Y6RhAg5 [Cmmm] / DFT-r2SCAN / modulus of rigidity: 28 GPa / E: 75 GPa